Calculated properties

A-type La2O3, Ge atom occupying a La lattice site complexed with a H interstitial, charge +1, spin 1/2, about Cs symmetry, nucleus: La with 7 O at 2.33 to 2.75 Å and 1 H at 2.88 Å, 4.03 Å from the atom with the most spin, mean of 2 alike | PBEsol on HSE06 geometries (remark: this charge is never the stable one; the isotropic part lacks core polarization) | A_iso(¹³⁹La) 18.0 MHz | anisotropic HF constant b of ¹³⁹La (defined by A∥ = a + 2b) 1.64 MHz